Simulation summary

Compound & Case & Theory & Remark & Result \\
\hline
amorphous In-Ga-Zn-O (In:Ga:Zn = 2:1:3) & H atom (neighbours Zn at 1.69 Å (which has 4 O), Zn at 1.70 Å (3 O); nearest O at 2.51 and 2.64 Å) at interstitial H (charge 0; as H on metal; nearest metals Zn at 1.7 Å, Zn at 1.7 Å, Zn at 2.6 Å, Zn at 2.8 Å and Zn at 3.1 Å) & r2SCAN & a learned potential made the glass; this form is never the stable one in HSE06 & net s spin on the atom (in its PAW sphere) 0.092 electrons \\
amorphous In-Ga oxide (In:Ga = 2:1) & Ga atom (neighbours O at 1.82, 1.84, 1.84 and 1.88 Å; nearest metal In at 3.05 Å; 4.82 Å from the defect) at an O vacancy (charge +1; the missing O was bonded to 2 In and 2 Ga; nearest metals Ga at 1.8 Å, Ga at 1.9 Å, In at 2.6 Å, In at 2.9 Å and Ga at 3.4 Å) & HSE06 on r²SCAN geometries & a learned potential made the glass; this form is never the stable one in HSE06 & net s spin on the atom (in its PAW sphere) 0.004 electrons; net p spin on the atom (in its PAW sphere) 0.005 electrons; net d spin on the atom (in its PAW sphere) 0.001 electrons \\
amorphous In-Ga-Zn-O (In:Ga:Zn = 5:1:6) & In atom (neighbours O at 2.09, 2.14, 2.16, 2.22 and 2.24 Å; nearest metal In at 3.30 Å; 4.43 Å from the defect) at an O vacancy (charge +1; the missing O was bonded to 1 In, 1 Ga and 1 Zn; nearest metals Zn at 1.7 Å, Ga at 1.9 Å, In at 2.7 Å, Zn at 3.3 Å and Zn at 3.3 Å) & r2SCAN & a learned potential made the glass; it may ionize in a larger cell; this form is never the stable one in HSE06 & net s spin on the atom (in its PAW sphere) 0.003 electrons; net p spin on the atom (in its PAW sphere) 0.001 electrons; net d spin on the atom (in its PAW sphere) 0.001 electrons \\
amorphous In-Ga-Zn-O (In:Ga:Zn = 1:4:1) & O atom (neighbours Ga at 1.80 Å (which has 4 O), Ga at 1.83 Å (4 O), In at 2.32 Å (4 O); 2.3 Å from the defect) at an O vacancy (charge +1; the missing O was bonded to 1 In and 2 Ga; nearest metals In at 1.2 Å, Ga at 2.6 Å, Ga at 3.1 Å, Ga at 3.3 Å and Zn at 3.4 Å) & HSE06 on r²SCAN geometries & a learned potential made the glass; this form is never the stable one in HSE06 & net s spin on the atom (in its PAW sphere) 0.008 electrons; net p spin on the atom (in its PAW sphere) 0.049 electrons \\
amorphous In-Ga-Zn-O (In:Ga:Zn = 1:3:6) & In atom (neighbours O at 2.04, 2.06, 2.07 and 2.10 Å; H at 2.30 Å; nearest metal Zn at 3.21 Å; 2.3 Å from the defect) at interstitial H (charge 0; as H on metal; nearest metals Zn at 1.7 Å, In at 2.3 Å, Zn at 2.5 Å, Ga at 2.6 Å and Ga at 3.2 Å) & r2SCAN & a learned potential made the glass; the structure isn't a minimum in HSE06; this form is never the stable one in HSE06 & net s spin on the atom (in its PAW sphere) -0.006 electrons; net p spin on the atom (in its PAW sphere) -0.007 electrons; net d spin on the atom (in its PAW sphere) 0.002 electrons \\
amorphous In-Ga-Zn oxide (In:Ga:Zn = 4:2:3) & O atom (neighbours Ga at 1.85 Å (which has 3 O), Zn at 2.03 Å (5 O), Zn at 2.07 Å (4 O), Zn at 2.22 Å (5 O); 3.2 Å from the defect) at an O vacancy (charge +1; the missing O was bonded to 1 In, 1 Ga and 2 Zn; nearest metals Ga at 1.9 Å, Zn at 2.2 Å, Zn at 2.2 Å, In at 2.9 Å and Ga at 3.2 Å) & LAK on r²SCAN geometries & a learned potential made the glass; this form is never the stable one in HSE06 & net s spin on the atom (in its PAW sphere) 0.004 electrons; net p spin on the atom (in its PAW sphere) 0.081 electrons \\
Ga-Zn-O in the amorphous phase (Ga:Zn at. ratio 1:5) & O atom (neighbours Ga at 1.84 Å (which has 3 O), Zn at 2.00 Å (4 O), Zn at 2.04 Å (4 O), Zn at 2.22 Å (4 O); 2.8 Å from the defect) at an O vacancy (charge +1; the missing O was bonded to 1 Ga and 2 Zn; nearest metals Ga at 1.8 Å, Zn at 1.9 Å, Zn at 2.0 Å, Zn at 3.2 Å and Ga at 3.2 Å) & r2SCAN & a learned potential made the glass; this form is never the stable one in HSE06 & net s spin on the atom (in its PAW sphere) 0.006 electrons; net p spin on the atom (in its PAW sphere) 0.063 electrons \\
amorphous form of InGaZnO$_4$ & H atom (neighbours Zn at 1.78 Å (which has 4 O); nearest O at 2.42 and 2.59 Å) with the most spin in its sphere at interstitial H (charge 0; as H on metal; nearest metals Zn at 1.8 Å, Zn at 2.7 Å, Ga at 3.0 Å, Ga at 3.3 Å and Ga at 3.3 Å) & r2SCAN & a learned potential made the glass; this form is never the stable one in HSE06 & net s spin on the atom (in its PAW sphere) 0.291 electrons \\
amorphous In-Zn oxide (In:Zn = 1:5) & In atom (neighbours O at 2.11, 2.11, 2.12, 2.17 and 2.32 Å; nearest metal Zn at 2.89 Å; 2.74 Å from the defect) at interstitial H (charge 0; as H on metal; nearest metals Zn at 1.6 Å, Zn at 1.8 Å, In at 2.7 Å, Zn at 2.9 Å and Zn at 2.9 Å) & LAK on r²SCAN geometries & a learned potential made the glass; the structure isn't a minimum in HSE06; this form is never the stable one in HSE06 & net s spin on the atom (in its PAW sphere) -0.002 electrons; net p spin on the atom (in its PAW sphere) -0.003 electrons; net d spin on the atom (in its PAW sphere) 0.000 electrons \\
amorphous In-Ga-Zn oxide (In:Ga:Zn = 10:1:1) & O atom (neighbours Ga at 1.81 Å (which has 3 O), In at 2.11 Å (6 O), In at 2.15 Å (6 O); 3.21 Å from the defect) at an O vacancy (charge +1; the missing O was bonded to 2 In and 1 Ga; nearest metals Ga at 2.0 Å, In at 2.3 Å, In at 2.7 Å, Zn at 3.6 Å and Ga at 3.8 Å) & r2SCAN & a learned potential made the glass; this form is never the stable one in HSE06 & net s spin on the atom (in its PAW sphere) 0.006 electrons; net p spin on the atom (in its PAW sphere) 0.062 electrons \\
In-Zn-O in the amorphous phase (In:Zn at. ratio 1:3) & H atom (neighbours Zn at 1.74 Å (which has 4 O), Zn at 1.76 Å (4 O); nearest O at 2.41 and 2.43 Å) with the most spin in its sphere at interstitial H (charge 0; as H on metal; nearest metals Zn at 1.7 Å, Zn at 1.8 Å, Zn at 2.5 Å, Zn at 2.8 Å and Zn at 2.8 Å) & r2SCAN & a learned potential made the glass; the structure isn't a minimum in HSE06; this form is never the stable one in HSE06 & net s spin on the atom (in its PAW sphere) 0.175 electrons \\
amorphous In-Ga-Zn-O (In:Ga:Zn = 3:1:1) & Ga atom (neighbours O at 1.83, 1.88, 2.03 and 2.14 Å; nearest metal In at 3.02 Å; 1.83 Å from the defect) at an O vacancy (charge +1; the missing O was bonded to 2 In and 1 Ga; nearest metals Ga at 1.8 Å, In at 2.0 Å, In at 2.9 Å, In at 3.3 Å and Zn at 3.3 Å) & r2SCAN & a learned potential made the glass; this form is never the stable one in HSE06 & net s spin on the atom (in its PAW sphere) 0.052 electrons; net p spin on the atom (in its PAW sphere) 0.053 electrons; net d spin on the atom (in its PAW sphere) 0.006 electrons \\
amorphous Ga-Zn oxide (Ga:Zn = 2:1) & O atom (neighbours Ga at 1.79 Å (which has 4 O), Ga at 1.85 Å (3 O), Zn at 1.95 Å (4 O); 2.83 Å from the defect) at an O vacancy holding one H (charge 0; as H on metal; the missing O was bonded to 2 Ga and 1 Zn; nearest metals Ga at 1.8 Å, Ga at 2.1 Å, Zn at 2.4 Å, Ga at 3.6 Å and Ga at 3.6 Å) & LAK on r²SCAN geometries & a learned potential made the glass; it may ionize in a larger cell; this form is never the stable one in HSE06 & net s spin on the atom (in its PAW sphere) 0.007 electrons; net p spin on the atom (in its PAW sphere) 0.040 electrons \\
amorphous In-Ga-Zn oxide (In:Ga:Zn = 2:3:1) & Ga atom (neighbours O at 1.83, 1.84 and 1.87 Å; nearest metal In at 2.95 Å; 1.89 Å from the defect) with the most spin in its sphere at an O vacancy holding one H (charge 0; as H on metal; the missing O was bonded to 1 In and 2 Ga; nearest metals Ga at 1.9 Å, In at 1.9 Å, Ga at 2.1 Å, Ga at 3.1 Å and Ga at 3.6 Å) & HSE06 on r²SCAN geometries & a learned potential made the glass; this form is never the stable one in HSE06 & net s spin on the atom (in its PAW sphere) 0.091 electrons; net p spin on the atom (in its PAW sphere) 0.095 electrons; net d spin on the atom (in its PAW sphere) 0.009 electrons \\
In-Zn-O in the amorphous phase (In:Zn at. ratio 1:1) & In atom (neighbours O at 2.16, 2.19, 2.22, 2.22, 2.25 and 2.31 Å; nearest metal Zn at 3.33 Å; 5.82 Å from the defect) at an O vacancy (charge +1; the missing O was bonded to 4 In; nearest metals In at 1.9 Å, In at 2.2 Å, In at 2.7 Å, In at 2.7 Å and Zn at 3.1 Å) & r2SCAN & a learned potential made the glass; it may ionize in a larger cell; this form is never the stable one in HSE06 & net s spin on the atom (in its PAW sphere) 0.003 electrons; net p spin on the atom (in its PAW sphere) 0.001 electrons; net d spin on the atom (in its PAW sphere) 0.000 electrons \\
amorphous In-Ga-Zn-O (In:Ga:Zn = 1:3:2) & In atom (neighbours O at 2.05, 2.07, 2.10, 2.13 and 2.32 Å; nearest metal In at 3.20 Å; 4.96 Å from the defect) at an O vacancy holding one H (charge 0; as H on metal; the missing O was bonded to 2 Ga and 1 Zn; nearest metals Ga at 1.7 Å, Ga at 1.8 Å, Zn at 2.0 Å, Ga at 3.5 Å and Zn at 3.6 Å) & HSE06 on r²SCAN geometries & a learned potential made the glass; this form is never the stable one in HSE06 & net s spin on the atom (in its PAW sphere) 0.003 electrons; net p spin on the atom (in its PAW sphere) 0.003 electrons; net d spin on the atom (in its PAW sphere) 0.001 electrons \\